## beta-gallium oxide (space group C2/m), point defect P_O, on the O site with 4 Ga neighbours at a mean 2.01 Å, and after taking an electron on the O site with 3 Ga neighbours at a mean 1.87 Å, net spin 0 μB at charge +7 and 1 μB at charge +6
DFT-r2SCAN results
remark: it has rearranged away from the named sites; the same atoms are lower as another defect; one charge is never the lowest (negative U); an unsure charge correction; one vibration describes it poorly; the host also self-traps holes; such barriers missed their lab check, and real ones can be far lower
classical activation energy for hole capture at charge +6, from the CC diagram: 1.44 eV

## reaction RhCp(CO)2* → RhCp(CO)* + CO* on Rh(211) precovered with 1.7 (Cp) per nm², supercell area of 1.78 nm²
optB88-vdW//rev-vdW-DF2 results
remark: the same calculation in rev-vdW-DF2 missed its lab check on clean surfaces' barriers; the layer rearranges into a higher form than its reference, and a lower one may exist; an adsorbate's ring lies on the surface, and has nearly left its metal; the search may have missed a lower arrangement of the layer
activation energy from the adsorbed reactant: 0.16 eV

## α-quartz silica (space group P3_221), S_O-Mg_Si complex, lowest formation energy configuration for each q
DFT-r2SCAN results
remark: the supercell may bias an open shell's anisotropy; not checked against measurements
biaxial strain coefficient of the formation energy ((001) plane, tensile strain positive) in charge state -1, Fermi energy at the valence-band maximum: -139 meV/%
lowest slope of formation energy vs. tensile strain among defect orientations, uniaxial stress along [100], charge -1, Fermi level at the valence band maximum: -100 meV/%
strain coefficient of the formation energy (tension positive) for uniaxial loading along [100] with free lateral relaxation, most positive over orientations, charge -1, Fermi level at EV: 11 meV/%

## amorphous In-Ga-O with In:Ga = 2:1, Ga atom (bonded to 6 O; 3.61 Å from the defect) at interstitial H (charge +1; as a hydroxyl; nearest metals In at 2.4 Å, In at 2.4 Å, In at 3.0 Å, Ga at 3.1 Å and Ga at 3.1 Å)
HSE06 on r²SCAN geometries results
remark: such values missed their lab check; a learned potential made the glass
⁷¹Ga NMR quadrupolar coupling parameter C_Q: 9.3 MHz

## AbC AcB-stacked ZrSSe on ZrSe2, with ZrSSe ordered Se-Zr-S from the bottom, site order bottom to top, uppercase = anion, coherently strained layers
DFT (LDA) results
remark: not checked against measurements; rough, as the gap is nearly or fully closed
valence band edge Ev relative to the vacuum above the top surface: -5.428 eV
conduction band edge Ec relative to the vacuum level on the upper side: -5.357 eV

## bilayer of WSiGeN4 (N-Ge-N-W-N-Si-N from the bottom) on WSi2N4 sliding from AbBcBbA BaAcAaB to AbBcBbA CbBaBbC stacking, site order bottom to top, uppercase = anion, coherently strained layers
optB86b-vdW results
remark: not checked against measurements; this method probably binds layers somewhat too strongly
interlayer binding energy (in AbBcBbA BaAcAaB stacking): 28.98 meV/Å²
sliding barrier (out of AbBcBbA BaAcAaB stacking): 36.79 meV per unit cell
sliding barrier per area (out of AbBcBbA BaAcAaB stacking): 4.942 meV/Å²
sliding barrier (out of AbBcBbA CbBaBbC stacking): 1.08 meV per unit cell

## zinc-blende GaAs (space group F-43m), Mo on Ga's site, net spin 2 μB at charge +1 and 1 μB at charge 0
DD-r²SCAN results
remark: the spin is unsure
(+/0) donor level above the valence band: 0.88 eV
(+/0) donor level below the conduction band: 0.47 eV

## diamond cubic Si (space group Fd-3m), Bi on Si's site next to Zn on Si's site, in its lowest form at each charge
DFT-r2SCAN results
(0/−) acceptor level above the valence band: 0.15 eV
pressure dependence of the (0/-1) level above EV, d(ET − EV)/dP: -3 meV/GPa
∂(E_CBM − ε(0/-1))/∂P: -15 meV/GPa

## amorphous InGaZnO4, reaction Zn-O + H2S → Zn-SH + H-O of one molecule with one Zn-O bond, at one 1.92 Å bond picked as typical, with the attacked Zn bonded to 4 O, and the leaving O to 1 Ga, 1 Zn and 1 In at angles of 110° and 113° to the bond
PBE0-D3(BJ) on r²SCAN+rVV10 geometries results
remark: barely checked against measurements; a learned potential made the glass; other bonds change too; probably about 0.2 eV too low, to judge by coupled cluster on molecules; the search is unsure in glasses with a metal
TS energy (relative to the isolated molecule and bare glass): 4.01 eV
ΔE‡ relative to the molecule's lowest minimum beside the bond: 0.31 eV

## amorphous SiOₓ with x = 1.5 (modelled as Si44O66), reaction Si-Si + H2 → Si-H + H-Si of one molecule with one Si-Si bond, at one 2.34 Å bond picked as typical, with the attacked Si bonded to 2 O and 2 Si, and the leaving Si to 4 Si at angles of 96°, 97° and 104° to the bond
PBE0-D3(BJ) on r²SCAN+rVV10 geometries results
remark: the glass is a bond-switching model
calculated Eg (Γ point, unreacted cell without the molecule): 5.01 eV
calculated cell bandgap at the Γ point with the molecule adjacent, prior to reaction: 5.02 eV
calculated band gap Eg at Γ for the transition structure: 4.24 eV
calculated cell bandgap at the Γ point after the reaction: 5.03 eV

## Hf2Si2O5N2 with an amorphous structure, reaction Si-N + H2 → Si-H + H-N of one molecule with one Si-N bond, lowest value found among bonds of this type
PBE0-D3(BJ) on r²SCAN+rVV10 geometries results
remark: barely checked against measurements; a learned potential made the glass; probably about 0.2 eV too low, to judge by coupled cluster on molecules; the search is unsure in glasses with a metal; the attacked bond doesn't fully break; a higher saddle may lie on the way
TS energy (relative to the isolated molecule and bare glass): 1.24 eV

## ZrSi2 (space group Cmcm), Li migration by the vacancy mechanism, on Si's site, paired with a vacancy of Si, axes c < a < b, rich limits set by the pure elements or spontaneous vacancies, ignoring other compounds
PBEsol on r²SCAN geometries results
remark: the same calculation in r2SCAN missed its lab check; diffusion in real samples may be far faster
diffusion activation energy at the equilibrium vacancy concentration under Zr-rich conditions: 1.37 eV
diffusion activation energy at the equilibrium vacancy concentration under Si-rich conditions: 2.51 eV

## a single Sn adatom at an A step (with a square microfacet) of Co(0001)
transition-state theory on RPBE results
remark: the same calculation in r2SCAN+rVV10 missed its lab check on barriers
per-path rate constant for interlayer hopping down the step at 25 °C: 4600 s⁻¹
per-path rate constant for interlayer hopping down the step at 100 °C: 200000 s⁻¹
per-path rate constant for interlayer hopping down the step at 250 °C: 1.5e+07 s⁻¹
per-path rate constant for interlayer hopping down the step at 400 °C: 1.7e+08 s⁻¹

## isolated slab with 6 metal-atom layers built from bulk P21/c ZrO2 in the (-111) orientation, 1 Zr of the outermost cation layer replaced by Mg, with 1 O vacancy, per 44 Å² cell, no adsorbates
one-shot HSE06 on r²SCAN+rVV10 orbitals and geometries results
remark: not checked against measurements
solution energy of Mg taking up rock-salt MgO and giving off monoclinic ZrO2: 0.286 eV per Mg

## In-Ga-Zn oxide (amorphous, 1:1:4 metal atomic ratio), Zn atom (bonded to 4 O; 3.00 Å from the defect) at an O vacancy (charge 0; the missing O was bonded to 3 Zn; nearest metals Zn at 1.6 Å, Zn at 1.7 Å, Zn at 2.1 Å, Zn at 3.0 Å and Zn at 3.0 Å)
LAK on r²SCAN geometries results
remark: such values missed their lab check; a learned potential made the glass
C_Q (e²qQ/h) of ⁶⁷Zn: 17.8 MHz

## monoclinic hafnium oxide, Cu_i-La_Hf complex, charge +1, spin 1/2, about C1 symmetry, nucleus: La with 7 O at 2.23 to 2.46 Å, part of the defect, 3.07 Å from the atom with the most spin
DD-PBE0 on HSE06 geometries results
remark: hardly checked against measurements for such a metal; the isotropic part lacks core polarization
¹³⁹La isotropic hyperfine coupling constant: -4.55 MHz
¹³⁹La dipolar hyperfine term A_dip (A∥ = A_iso + 2A_dip): 0.55 MHz